When tetragonal Se₅SnZn₄ (space group No. 82) is calculated with HSE06, the calculated smallest direct gap is 2.139 eV.

We ran HSE06 on trigonal Al₃Ga₂InSb₆ (space group No. 156) (+1% (11-20) biaxial strain) and found that its calculated smallest direct gap is 0.644 eV, its energy relative to the unstrained cell is 2.114 meV/atom and its mean in-plane stress, positive in tension is 1.112 GPa.

We ran GLLB-SC on monoclinic I₅LiSn₂ (space group No. 5) (+2% strain along [100], no Poisson relaxation) and found that its calculated smallest direct gap is 2.349 eV.

We ran r2SCAN on CdSO4 (space group Cmcm) (on the lattice of CaSO4) and found that its calculated smallest direct gap is 4.097 eV.